DFT results

P on N's site next to interstitial N in wurtzite GaN (space group P63mc) (charge 0, Cs symmetry, local vibrational mode: the highest of 4, shared by the defect's N and P) was studied in r²SCAN, where its share of the mode's kinetic energy (on the defect's N) equals 0.66, its share of the mode's kinetic energy (on the defect's P) equals 0.30 and its angle of the motion from the c axis (for the defect's N) equals 43 degrees.